ordered PbS0.5Te0.5 in C2/m, R-3m configuration by r2SCAN meta-GGA (remark: doubtful: it includes the strain energy of another functional's geometry) → energy relative to the C2/m ordering -18.64 meV atom⁻¹
TiCoLi2O4 in P-1 by LDA+U (remark: doubtful: it includes the strain energy of another functional's geometry) → energy relative to the C2/m ordering 52.44 meV atom⁻¹
Nb2TiN3 in C2/m, Immm configuration by PW91 (remark: doubtful: it includes the strain energy of another functional's geometry) → energy relative to the C2/m ordering 1.780 meV atom⁻¹
ordered Sn0.5Ge0.5Se2 in P-1 by PET-OMat-S (machine-learned potential) (remark: doubtful: it includes the strain energy of another functional's geometry) → energy relative to the C2/m ordering 0.408 meV atom⁻¹
ordered PbSe0.5Te0.5 in C2/m, R-3m configuration by LAK (remark: doubtful: it includes the strain energy of another functional's geometry) → energy relative to the C2/m ordering -9.763 meV atom⁻¹
YScIn2N4 in P1 by DFT-LDA → energy relative to the C2/m ordering 15.41 meV atom⁻¹
In2Sc2YN5 in Cm by DFT (PBEsol) → energy relative to the C2/m ordering 6.953 meV atom⁻¹
ordered PbS0.5Se0.5 in C2/m by PET-OMat-S (machine-learned potential) → energy relative to the C2/m ordering -1.916 meV atom⁻¹